First-principles data

According to PET-MAD-S 1.6 (machine-learned potential), VTiCN in No. 123 has a formation enthalpy of -1.24 eV atom⁻¹. At the PBE level, CrWNb2N2 in No. 99 shows a formation enthalpy of -0.75 eV atom⁻¹.